Computed values

When Li2SrYF8 [I-4] is calculated with r²SCAN, the Sr 4d PDOS at E_F (states/eV/Sr atom) is 0.036, the Y 4d PDOS at E_F (states/eV/Y atom) is 0.020 and the F 2p PDOS at E_F (states/eV/F atom) is 1.26. We ran r²SCAN on TiNb2Ga [No. 123] and found that its Ti 3d PDOS at E_F (states/eV/Ti atom) is 1.36, its Nb 4d PDOS at E_F (states/eV/Nb atom) is 1.02, its Ga 4s PDOS at E_F (states/eV/Ga atom) is 0.028 and its Ga 4p PDOS at E_F (states/eV/Ga atom) is 0.29. We ran r²SCAN on BaAuGa2 [No. 63] and found that its Ba 5d PDOS at E_F (states/eV/Ba atom) is 0.46, its Au 5d PDOS at E_F (states/eV/Au atom) is 0.094, its Ga 4s PDOS at E_F (states/eV/Ga atom) is 0.050 and its Ga 4p PDOS at E_F (states/eV/Ga atom) is 0.42. We ran r²SCAN on Ce3Cd2As6 [No. 2] and found that its Ce 5d PDOS at E_F (states/eV/Ce atom) is 0.043, its Ce 4f PDOS at E_F (states/eV/Ce atom) is 0.71, its Cd 4d PDOS at E_F (states/eV/Cd atom) is 0.001, its As 4s PDOS at E_F (states/eV/As atom) is 0.004 and its As 4p PDOS at E_F (states/eV/As atom) is 0.057. We ran r²SCAN on PdPtAg2 [No. 160] and found that its Pd 4d PDOS at E_F (states/eV/Pd atom) is 0.70, its Pt 5d PDOS at E_F (states/eV/Pt atom) is 0.52 and its Ag 4d PDOS at E_F (states/eV/Ag atom) is 0.036. When La8RuAl2 [No. 12] is calculated with r²SCAN, the La 5d PDOS at E_F (states/eV/La atom) is 0.80, the La 4f PDOS at E_F (states/eV/La atom) is 0.096, the Ru 4d PDOS at E_F (states/eV/Ru atom) is 0.38 and the Al 3p PDOS at E_F (states/eV/Al atom) is 0.19. We ran r²SCAN on Sc4RuRh2Sn [No. 166] and found that its Sc 3d PDOS at E_F (states/eV/Sc atom) is 0.24, its Ru 4d PDOS at E_F (states/eV/Ru atom) is 0.36, its Rh 4d PDOS at E_F (states/eV/Rh atom) is 0.41, its Sn 5s PDOS at E_F (states/eV/Sn atom) is 0.051 and its Sn 5p PDOS at E_F (states/eV/Sn atom) is 0.21. When Rb3Sr(BO3)2 [No. 164] is calculated with r²SCAN, the Sr 4d PDOS at E_F (states/eV/Sr atom) is 0.10, the B 2p PDOS at E_F (states/eV/B atom) is 0.002 and the O 2p PDOS at E_F (states/eV/O atom) is 0.88. When YHfGe [I4/mmm] is calculated with r²SCAN, the Y 4d PDOS at E_F (states/eV/Y atom) is 0.63, the Hf 5d PDOS at E_F (states/eV/Hf atom) is 1.06, the Ge 4s PDOS at E_F (states/eV/Ge atom) is 0.007 and the Ge 4p PDOS at E_F (states/eV/Ge atom) is 0.17. We ran r²SCAN on Pd4BiAs [No. 11] and found that its Pd 4d PDOS at E_F (states/eV/Pd atom) is 0.32, its Bi 6s PDOS at E_F (states/eV/Bi atom) is 0.12, its Bi 6p PDOS at E_F (states/eV/Bi atom) is 0.39, its As 4s PDOS at E_F (states/eV/As atom) is 0.081 and its As 4p PDOS at E_F (states/eV/As atom) is 0.52. When ZrFeSi [No. 62] is calculated with r²SCAN, the Zr 4d PDOS at E_F (states/eV/Zr atom) is 0.28, the Fe 3d PDOS at E_F (states/eV/Fe atom) is 0.37 and the Si 3p PDOS at E_F (states/eV/Si atom) is 0.058. When Heusler YbPd2Sn is calculated with r²SCAN, the Yb 5d PDOS at E_F (states/eV/Yb atom) is 0.43, the Yb 4f PDOS at E_F (states/eV/Yb atom) is 4.42, the Pd 4d PDOS at E_F (states/eV/Pd atom) is 0.29, the Sn 5s PDOS at E_F (states/eV/Sn atom) is 0.038 and the Sn 5p PDOS at E_F (states/eV/Sn atom) is 0.57.